Simulation summary

LiScSTe in Pmm2, No. 25 by PBE -> lowest zone-center optical phonon frequency (negative if imaginary) 75.85 cm⁻¹
NiCo2B in Pnma, No. 62 by MACE-MPA-0 (machine-learned potential) -> lowest zone-center optical phonon frequency (negative if imaginary) 118.5 cm⁻¹
Ta2NbCo9 in P4/mmm, No. 123 by MACE-MPA-0 (machine-learned potential) -> lowest zone-center optical phonon frequency (negative if imaginary) 91.81 cm⁻¹
InGaAl4N6 in Cm by PET-MAD-S 1.6 (machine-learned potential) -> lowest zone-center optical phonon frequency (negative if imaginary) 119.7 cm⁻¹
TiSi in Cmmm, No. 65, under uniaxial strain of -3% in the [001] direction, other dimensions fixed by PET-OMAD-S (machine-learned potential) -> lowest zone-center optical phonon frequency (negative if imaginary) 209.8 cm⁻¹
cubic CsPbF3, biaxial ε∥ = -1.5%, (001) plane by MACE-MPA-0 (machine-learned potential) -> lowest zone-center optical phonon frequency (negative if imaginary) -53.24 cm⁻¹
Mg2CdZn3O6 in Cm, No. 8 by PBEsol -> lowest zone-center optical phonon frequency (negative if imaginary) 59.66 cm⁻¹
BiSbSTe2 in R3m, No. 160 by LDA -> lowest zone-center optical phonon frequency (negative if imaginary) 49.42 cm⁻¹
TiSiC2 in P3m1 by PET-MAD-S 1.6 (machine-learned potential) -> lowest zone-center optical phonon frequency (negative if imaginary) 120.1 cm⁻¹
chalcopyrite AgInSe2 in I-42d, No. 122, biaxial ε∥ = -2%, (001) plane by PBEsol -> lowest zone-center optical phonon frequency (negative if imaginary) 24.99 cm⁻¹
Pb2RuTiO6 in I4/m, No. 87 by SevenNet-0 (machine-learned potential) -> lowest zone-center optical phonon frequency (negative if imaginary) -64.45 cm⁻¹
InAl2 in P-3m1 by PET-OMAD-S (machine-learned potential) -> lowest zone-center optical phonon frequency (negative if imaginary) 13.18 cm⁻¹